Compound	Case	Theory	Remark	Free-surface segregation energy from a substitutional site in bulk MoSi2 (negative if bound) (solute on the Ru fracture surface) [eV]
Sb on the Si site at the tetragonal MoSi2(110)/Ru(0001) coincidence interface	one solute per 1.24 nm² of interface, lattice-matched at 7:19 surface cells with a 4.2° twist, mismatch strain of 1.6% and 1.3% taken up by Ru	r²SCAN	not checked against measurements; an idealized interface, with no sites tried inside the Ru; the conductor would break within itself first	-3.08